Calculated properties

## La4IrS3 (space group I4/mmm)
r²SCAN+rVV10 results
imaginary part of the interband dielectric function at 0.5 eV: 32
imaginary part of the interband dielectric function at 0.75 eV: 7.8
imaginary part of the interband dielectric function at 1 eV: 5.0
imaginary part of the interband dielectric function at 1.25 eV: 4.6
imaginary part of the interband dielectric function at 1.5 eV: 5.9
imaginary part of the interband dielectric function at 2 eV: 6.8

## V2MnB2 (space group Immm, #71)
r²SCAN results
imaginary part of the interband dielectric function at 3 eV: 21
imaginary part of the interband dielectric function at 5 eV: 11

## CaScIn (space group P6_3/mmc, #194)
r²SCAN results
imaginary part of the interband dielectric function at 0.5 eV: 15
imaginary part of the interband dielectric function at 0.75 eV: 27
imaginary part of the interband dielectric function at 1 eV: 35
imaginary part of the interband dielectric function at 1.25 eV: 51
imaginary part of the interband dielectric function at 1.5 eV: 30
imaginary part of the interband dielectric function at 2 eV: 17

## Y2Au4ZnAl3 (space group P-4m2)
r²SCAN results
imaginary part of the interband dielectric function at 3 eV: 9.4
imaginary part of the interband dielectric function at 5 eV: 7.8

## Zr6RhZn5 (space group Immm, #71)
r²SCAN results
imaginary part of the interband dielectric function at 3 eV: 13
imaginary part of the interband dielectric function at 5 eV: 8.4

## RhBi3 (space group Pnma, #62)
r²SCAN+rVV10 results
imaginary part of the interband dielectric function at 3 eV: 20
imaginary part of the interband dielectric function at 5 eV: 6.8

## NbFe4In (space group F-43m, #216)
r²SCAN results
imaginary part of the interband dielectric function at 3 eV: 17
imaginary part of the interband dielectric function at 5 eV: 8.6

## MgAg5 (space group R32, #155)
r²SCAN results
imaginary part of the interband dielectric function at 0.5 eV: 34
imaginary part of the interband dielectric function at 0.75 eV: 14
imaginary part of the interband dielectric function at 1 eV: 17
imaginary part of the interband dielectric function at 1.25 eV: 20
imaginary part of the interband dielectric function at 1.5 eV: 13
imaginary part of the interband dielectric function at 2 eV: 3.6

## LaMgPt2 (space group R-3m, #166)
r²SCAN results
imaginary part of the interband dielectric function at 0.5 eV: 27
imaginary part of the interband dielectric function at 0.75 eV: 37
imaginary part of the interband dielectric function at 1 eV: 39
imaginary part of the interband dielectric function at 1.25 eV: 25
imaginary part of the interband dielectric function at 1.5 eV: 20
imaginary part of the interband dielectric function at 2 eV: 20

## Pd8InTe2 (space group C2/m, #12)
r²SCAN results
imaginary part of the interband dielectric function at 0.5 eV: 55
imaginary part of the interband dielectric function at 0.75 eV: 38
imaginary part of the interband dielectric function at 1 eV: 38
imaginary part of the interband dielectric function at 1.25 eV: 38
imaginary part of the interband dielectric function at 1.5 eV: 33
imaginary part of the interband dielectric function at 2 eV: 21

## Ba4SiTeI2 (space group P2/m, #10)
r²SCAN+rVV10 results
imaginary part of the interband dielectric function at 3 eV: 3.1
imaginary part of the interband dielectric function at 5 eV: 4.7

## Pd4AuAl (space group C2/m, #12)
r²SCAN results
imaginary part of the interband dielectric function at 3 eV: 10
imaginary part of the interband dielectric function at 5 eV: 5.3

## Y3Ag5Al6 (space group Immm, #71)
r²SCAN results
imaginary part of the interband dielectric function at 3 eV: 12
imaginary part of the interband dielectric function at 5 eV: 7.8

## Ca4Mg3Zn2 (space group C2/m, #12)
r²SCAN results
imaginary part of the interband dielectric function at 0.5 eV: 102
imaginary part of the interband dielectric function at 0.75 eV: 64
imaginary part of the interband dielectric function at 1 eV: 41
imaginary part of the interband dielectric function at 1.25 eV: 24
imaginary part of the interband dielectric function at 1.5 eV: 16
imaginary part of the interband dielectric function at 2 eV: 8.8

## Ti3Ru (space group Immm, #71)
r²SCAN results
imaginary part of the interband dielectric function at 3 eV: 19
imaginary part of the interband dielectric function at 5 eV: 11

## Y2ZrAs3 (space group I4/mmm, #139)
r²SCAN results
imaginary part of the interband dielectric function at 3 eV: 12
imaginary part of the interband dielectric function at 5 eV: 9.1

## ordered AgIn0.5Al0.5 (space group C2/m, #12)
r²SCAN results
imaginary part of the interband dielectric function at 3 eV: 8.5
imaginary part of the interband dielectric function at 5 eV: 3.0

## Pt2AgZn6 (space group C2/m, #12)
r²SCAN results
imaginary part of the interband dielectric function at 0.5 eV: 64
imaginary part of the interband dielectric function at 0.75 eV: 53
imaginary part of the interband dielectric function at 1 eV: 38
imaginary part of the interband dielectric function at 1.25 eV: 26
imaginary part of the interband dielectric function at 1.5 eV: 20
imaginary part of the interband dielectric function at 2 eV: 15

## Ta2SnB (space group P63/mmc)
r²SCAN results
imaginary part of the interband dielectric function at 3 eV: 15
imaginary part of the interband dielectric function at 5 eV: 14

## Pd3As2 (space group Ibam, #72)
r²SCAN results
imaginary part of the interband dielectric function at 3 eV: 13
imaginary part of the interband dielectric function at 5 eV: 6.4

## CuPt4Se8 (space group F-43m, #216)
r²SCAN results
imaginary part of the interband dielectric function at 3 eV: 12
imaginary part of the interband dielectric function at 5 eV: 5.3

## Y2NiPtC (space group P4/mmm)
r²SCAN results
imaginary part of the interband dielectric function at 0.5 eV: 36
imaginary part of the interband dielectric function at 0.75 eV: 20
imaginary part of the interband dielectric function at 1 eV: 16
imaginary part of the interband dielectric function at 1.25 eV: 14
imaginary part of the interband dielectric function at 1.5 eV: 18
imaginary part of the interband dielectric function at 2 eV: 18

## Sr2Rh5B4 (space group Fmmm)
r²SCAN results
imaginary part of the interband dielectric function at 3 eV: 10
imaginary part of the interband dielectric function at 5 eV: 7.3

## In2GaBi (space group P21/m)
r²SCAN+rVV10 results
imaginary part of the interband dielectric function at 3 eV: 10
imaginary part of the interband dielectric function at 5 eV: 2.3

## CaLaBr4 (space group C2/c, #15)
r²SCAN+rVV10 results
imaginary part of the interband dielectric function at 3 eV: 0.32
imaginary part of the interband dielectric function at 5 eV: 0.13

## SrCu6Si4 (space group P-6m2, #187)
r²SCAN results
imaginary part of the interband dielectric function at 3 eV: 11
imaginary part of the interband dielectric function at 5 eV: 6.9

## Li2PtIn (space group F-43m, #216)
r²SCAN results
imaginary part of the interband dielectric function at 3 eV: 5.3
imaginary part of the interband dielectric function at 5 eV: 6.3

## Sr2Cu3Au (space group Fmmm, #69)
r²SCAN results
imaginary part of the interband dielectric function at 0.5 eV: 43
imaginary part of the interband dielectric function at 0.75 eV: 25
imaginary part of the interband dielectric function at 1 eV: 9.6
imaginary part of the interband dielectric function at 1.25 eV: 10
imaginary part of the interband dielectric function at 1.5 eV: 15
imaginary part of the interband dielectric function at 2 eV: 10

## La3Ru2Sn2 (space group Immm)
r²SCAN results
imaginary part of the interband dielectric function at 3 eV: 13
imaginary part of the interband dielectric function at 5 eV: 6.5

## CaPt2Au4 (space group I4/mmm, #139)
r²SCAN results
imaginary part of the interband dielectric function at 3 eV: 12
imaginary part of the interband dielectric function at 5 eV: 6.3

## Ca5Mg6 (space group C2/m)
r²SCAN results
imaginary part of the interband dielectric function at 0.5 eV: 92
imaginary part of the interband dielectric function at 0.75 eV: 52
imaginary part of the interband dielectric function at 1 eV: 30
imaginary part of the interband dielectric function at 1.25 eV: 20
imaginary part of the interband dielectric function at 1.5 eV: 14
imaginary part of the interband dielectric function at 2 eV: 7.5

## Sc2ZrRu (space group Immm, #71)
r²SCAN results
imaginary part of the interband dielectric function at 3 eV: 15
imaginary part of the interband dielectric function at 5 eV: 9.1